Simulation summary

[r2SCAN meta-GGA] Ca2MgPd4As3 (P-4m2): permittivity at 633 nm (ε1) = -4.3, permittivity at 633 nm (ε2) = 9.0
[r2SCAN meta-GGA] tetragonal In3 Ni1 Pd12 (P4/mmm): nearest neighbours (Ni–Pd) = 2.69 Å, nearest neighbours (Pd–Pd) = 2.69 Å, nearest neighbours (Pd–In) = 2.81 Å
[r2SCAN meta-GGA] VCr2Ru5 (Fmm2): mean Bader charge (V) = 1.11 e, mean Bader charge (Cr) = 0.75 e, mean Bader charge (Ru) = -0.52 e
[r2SCAN meta-GGA] cubic Ir3 O9 Sr2 (I23): energy of formation = -1.59 eV per atom